Calculated properties

compound; case; method; remark; result
Se-doped Ge (Fd-3m, 3.4×10²⁰ cm⁻³, 0.781 at.% substitutional Se); periodic array of neutral dopants, at the undoped r2SCAN lattice, no spin-orbit coupling, conduction band edge taken at L; TASK on r2SCAN geometries; "not checked against measurements; its carriers are neither clearly free nor bound"; "doping-induced valence band edge shift (aligned at the host cores) -0.055 eV; unfolded spectral weight of the valence band maximum 98 %; proportion of the VBM wavefunction residing on Se 0.9 %; conduction-band shift ΔEc relative to the undoped crystal, aligned at the host cores -0.086 eV; remaining spectral weight at the bottom of the conduction band 89 %; CBM weight on Se 1.3 %"
rutile GeO2 (P42/mnm) with a 2.08% W fraction on the Ge sublattice (7.5×10²⁰ cm⁻³); periodic array of neutral dopants, at the undoped r2SCAN lattice, site symmetry mmm, no spin-orbit coupling; r2SCAN meta-GGA; "not checked against measurements; another form is close in energy, and other methods may prefer it; dopant states pin the Fermi level, so the carrier count is an estimate"; "doping-induced valence band edge shift (aligned at the host cores) -0.015 eV; unfolded spectral weight of the valence band maximum 99 %; proportion of the VBM wavefunction residing on W 0.0 %; VBM exchange splitting ΔEex (minority − majority) 0.005 eV; conduction-band shift ΔEc relative to the undoped crystal, aligned at the host cores 0.086 eV; remaining spectral weight at the bottom of the conduction band 97 %"
Zn2SnO4 (P4122):Sb_Zn 6.25%, 1.5×10²¹ cm⁻³; periodic array of neutral dopants, site beside 4 O, at the undoped r2SCAN lattice, site symmetry 2, no spin-orbit coupling; HSE06 on r2SCAN geometries; not checked against measurements; "doping-induced valence band edge shift (aligned at the host cores) -0.061 eV; unfolded spectral weight of the valence band maximum 95 %; proportion of the VBM wavefunction residing on Sb 0.1 %; conduction-band shift ΔEc relative to the undoped crystal, aligned at the host cores 0.377 eV; remaining spectral weight at the bottom of the conduction band 66 %; CBM weight on Sb 9.1 %"
C2/m β-Ga2O3 with 8.33% Ta-for-Ga substitution (3.2×10²¹ dopants per cm³); periodic array of neutral dopants, site beside 6 O, at the undoped r2SCAN lattice, site symmetry m, no spin-orbit coupling; r2SCAN meta-GGA; "not checked against measurements; dopant states pin the Fermi level, so the carrier count is an estimate"; "doping-induced valence band edge shift (aligned at the host cores) -0.157 eV; unfolded spectral weight of the valence band maximum 92 %; proportion of the VBM wavefunction residing on Ta 0.2 %; VBM exchange splitting ΔEex (minority − majority) 0.006 eV; conduction-band shift ΔEc relative to the undoped crystal, aligned at the host cores 0.048 eV; remaining spectral weight at the bottom of the conduction band 84 %"
2H-MoTe2:Se (P63/mmc, [Se] = 2.6×10²⁰ cm⁻³, 1% of Te sites); bulk layered crystal, periodic array of neutral dopants, at the undoped r2SCAN+rVV10 lattice, no spin-orbit coupling; TASK on r2SCAN+rVV10 geometries; not checked against measurements; "doping-induced valence band edge shift (aligned at the host cores) 0.003 eV; unfolded spectral weight of the valence band maximum 100 %; proportion of the VBM wavefunction residing on Se 0.3 %; conduction-band shift ΔEc relative to the undoped crystal, aligned at the host cores 0.005 eV; remaining spectral weight at the bottom of the conduction band 100 %; CBM weight on Se 0.2 %"
GaP (F-43m) with Te on 6.25% of the P sites (1.5×10²¹ cm⁻³); periodic array of neutral dopants, at the undoped r2SCAN lattice, no spin-orbit coupling; TASK on r2SCAN geometries; not checked against measurements; "doping-induced valence band edge shift (aligned at the host cores) -0.059 eV; unfolded spectral weight of the valence band maximum 99 %; proportion of the VBM wavefunction residing on Te 7.0 %; conduction-band shift ΔEc relative to the undoped crystal, aligned at the host cores -0.204 eV; remaining spectral weight at the bottom of the conduction band 83 %; CBM weight on Te 4.5 %"
P-4m2 phase of GaAlAs2 with carbon substituted for 3.12% of its gallium atoms (3.4×10²⁰ dopants per cm³); ordered alloy, periodic array of neutral dopants, at the undoped r2SCAN lattice, no spin-orbit coupling; TASK on r2SCAN geometries; not checked against measurements; "doping-induced valence band edge shift (aligned at the host cores) 0.003 eV; unfolded spectral weight of the valence band maximum 98 %; proportion of the VBM wavefunction residing on C 0.2 %; VBM exchange splitting ΔEex (minority − majority) 0.004 eV"
F-43m InAs host with scandium incorporated at 3.12% of the indium lattice positions (5.6×10²⁰ cm⁻³); periodic array of neutral dopants, at the undoped r2SCAN+rVV10 lattice, no spin-orbit coupling; HSE06 on r2SCAN geometries; not checked against measurements; "doping-induced valence band edge shift (aligned at the host cores) -0.074 eV; unfolded spectral weight of the valence band maximum 95 %; proportion of the VBM wavefunction residing on Sc 2.7 %; conduction-band shift ΔEc relative to the undoped crystal, aligned at the host cores 0.094 eV; remaining spectral weight at the bottom of the conduction band 96 %; CBM weight on Sc 0.5 %"